DFT results

| Formula | Space group | Case | Theory | Result | measured |
|---|---|---|---|---|---|
| MgZn2Te3 | Imm2 | +3% biaxial strain in the (001) plane, other dimensions held | DFT (r2SCAN) | electron effective mass 0.14 electron masses | - |
| anatase (TiO2) | - | - | DFT-PBEsol | lowest optical phonon at the zone centre (negative if imaginary) 140.1 cm⁻¹; mean electronic relative permittivity 6.716; long-wavelength refractive index (mean over directions) 2.591; birefringence (extraordinary less ordinary index) -0.113 | electronic permittivity 6.25 (anatase, at 600 nm), refractive index 2.534 (anatase, single crystal, at 589 nm, mean of principal indices), size of the birefringence 0.0732 (anatase, at 589 nm, 298 K) |
| Pb2HfTiO6 | R3m | - | PBE+U | hole mass (harmonic mean over directions) 0.582 m_e; energy relative to the Amm2 structure -4.66 meV/atom | - |
| TaVCN | Pmm2 | - | DFT (r2SCAN) | longest distance from Ta to its first shell of neighbours 2.241 Å | - |
| Mn2Ir4HgGe | R-3m | - | DFT (r2SCAN) | density of states within about 0.2 eV of the Fermi level 0.494 states/eV per atom; spin polarisation near the Fermi level 67.78 %; largest spin moment on one atom 3.783 μB | - |
| diamond cubic Sn | - | ε_[001] = +0.8%, uniaxial | SCAN | calculated band gap 0.0 eV | unstrained Sn (α, Fd-3m): band gap 0.0 eV (300 K) |
| TaTiN2 | Pmm2 | - | DFT-PBE | volume 10 Å³ per atom | - |
| Ta3W3N4 | P4mm | - | DFT-PBE | formation energy -0.6 eV per atom | - |